First-principles data

Formula; System; Functional; Remark; Result
bare Cu(111) slab; "reaction HfCp(NMe2)3 → C11H22HfN3* + H* (by C-H scission; HfCp(NMe2)3 = (cyclopentadienyl)tris(dimethylamido)hafnium) at a full inhibitor layer of butylamine (bound by BuNH2 → C4H10N* + ½ H2; 6.1 per nm²), surface cell area 1.48 nm², p = 10 Pa"; transition-state theory on rev-vdW-DF2//r2SCAN+rVV10; "not checked against measurements; a surface atom is drawn up, over an unknown barrier; from a constrained structure, not a true saddle; with estimated vibrations"; log10 of the rate constant from the adsorbed state in s⁻¹ at 250 °C -27.1
amorphous Al2O3 with 7.2 OH per nm²; "reaction O-H* + Mo(NMe2)4 → O-Mo(NMe2)3* + HNMe2 (Mo(NMe2)4 = tetrakis(dimethylamido)molybdenum) at a full inhibitor layer of (dimethylamino)trimethylsilane (bound by SiMe3(NMe2) + H* → SiC3H9* + C2H7N; 2.7 per nm²), 1.11 nm² cell, gas at 10 Pa"; transition-state theory on rev-vdW-DF2//r2SCAN+rVV10; "not checked against measurements; one patch of a glass that a learned potential made; the slab has a lower form; with estimated vibrations"; log10 of the rate constant from the adsorbed state in s⁻¹ at 250 °C -15.8
SiOCH, modeled as methylated amorphous SiO2 with 2.8 Si-CH3 and 1.4 OH per nm²; reaction O-H* + Si(OH)(OtBu)3 → O-Si(OtBu)3* + H2O (Si(OH)(OtBu)3 = tris(tert-butoxy)(hydroxy)silane), surface cell area 1.45 nm², p = 10 Pa; transition-state theory on ωB97M-V//r2SCAN+rVV10; "r2SCAN+rVV10 missed its lab check on sticking probabilities; one patch of a glass that a learned potential made; the slab may have a lower form; with estimated vibrations"; log10 of the rate constant from the adsorbed state in s⁻¹ at 250 °C -3.7
pristine TiN(100); "reaction [C2H6N]* + MoCp2H2 → H* + [C2H6N]MoH(C5H5)2 (MoCp2H2 = bis(cyclopentadienyl)dihydridomolybdenum) at a full inhibitor layer of bis(dimethylamino)dimethylsilane (bound by SiMe2(NMe2)2 → SiC4H12N* + C2H6N*; 1.1 per nm²), surface cell area 1.78 nm², p = 10 Pa"; transition-state theory on rev-vdW-DF2//r2SCAN+rVV10; "not checked against measurements; from a constrained structure, not a true saddle; its electronic state is in doubt; the true top may be higher; with estimated vibrations"; log10 of the rate constant from the adsorbed state in s⁻¹ at 250 °C -15.0
bare W(110) slab; "reaction WOCl4 → WOCl3* + Cl* at a full inhibitor layer of butanethiol (bound by BuSH → C4H9* + S* + ½ H2; 2.7 per nm²), less one molecule per cell,, surface cell area 1.48 nm², p = 10 Pa"; transition-state theory on optB88-vdW//r2SCAN+rVV10; "not checked against measurements; an unconfirmed saddle; with estimated vibrations"; log10 of the rate constant from the adsorbed state in s⁻¹ at 400 °C 12.5
a-Si3N4 surface at coverages of 4.3 nm⁻² for F and 4.3 nm⁻² for NH; reaction F* + Hf(NMe2)4 → NMe2* + HfF(NMe2)3 (Hf(NMe2)4 = tetrakis(dimethylamido)hafnium), surface cell area 1.16 nm², p = 10 Pa; transition-state theory on optB88-vdW//r2SCAN+rVV10; "r2SCAN+rVV10 missed its lab check on sticking probabilities; its edge-sharing tetrahedra may be unusually reactive; one patch of a glass that a learned potential made; the slab has a lower form; with estimated vibrations"; log10 of the rate constant from the adsorbed state in s⁻¹ at 250 °C 3.2
OH-terminated amorphous HfO2 (6.7 OH nm⁻²); "reaction [C2H5S]* + Hf(NMe2)4 → NMe2* + [C2H5S]Hf(NMe2)3 (Hf(NMe2)4 = tetrakis(dimethylamido)hafnium) at a full inhibitor layer of ethanethiol (bound by EtSH + OH* → C2H5S* + H2O; 3.3 per nm²), less one molecule per cell,, surface cell area 1.19 nm², p = 10 Pa"; transition-state theory on ωB97M-V//r2SCAN+rVV10; "not checked against measurements; an unconfirmed saddle; one patch of a glass that a learned potential made; with estimated vibrations"; log10 of the rate constant from the adsorbed state in s⁻¹ at 250 °C 0.4
bare Ru(0001) slab; "reaction Ru(tmm)(CO)3 → C7H5O3Ru* + H* (by C-H scission; Ru(tmm)(CO)3 = tricarbonyl(trimethylenemethane)ruthenium) at a full inhibitor layer of 1-hexyne (bound by BuCCH → C6H9* + ½ H2; 6.3 per nm²), surface cell area 1.57 nm², p = 10 Pa"; transition-state theory on rev-vdW-DF2//r2SCAN+rVV10; "not checked against measurements; a structure isn't fully relaxed; from a constrained structure, not a true saddle; with estimated vibrations"; log10 of the rate constant from the adsorbed state in s⁻¹ at 250 °C -65.6
OH-terminated amorphous TiO2 (4.1 OH nm⁻²); reaction MoO2Cl2 → MoO2Cl* + Cl*, surface cell area 1.46 nm², p = 10 Pa; transition-state theory on HSE06-D3(BJ)//r2SCAN+rVV10; "r2SCAN+rVV10 missed its lab check on sticking probabilities; one patch of a glass that a learned potential made; with estimated vibrations"; log10 of the rate constant from the adsorbed state in s⁻¹ at 250 °C 8.7
bare Mo(110); reaction ZnEt2 → ZnC2H5* + C2H5* (ZnEt2 = diethylzinc), 1.12 nm² cell, gas at 10 Pa; transition-state theory on rev-vdW-DF2//r2SCAN+rVV10; "this method missed its lab check on sticking probabilities; from a constrained structure, not a true saddle; with estimated vibrations"; log10 of the rate constant from the adsorbed state in s⁻¹ at 250 °C -6.2
amorphous MoO3 with 4.1 OH per nm² (a model of molybdenum's native oxide); reaction Ru(C6H6)(chd) → Ru(C6H6)* + chd (Ru(C6H6)(chd) = (benzene)(1,3-cyclohexadiene)ruthenium), 1.46 nm² cell, gas at 10 Pa; transition-state theory on rev-vdW-DF2//r2SCAN+rVV10; "this method missed its lab check on sticking probabilities; a lower path may exist; an upper limit; from a constrained structure, not a true saddle; one patch of a glass that a learned potential made; with estimated vibrations"; log10 of the rate constant from the adsorbed state in s⁻¹ at 250 °C -3.3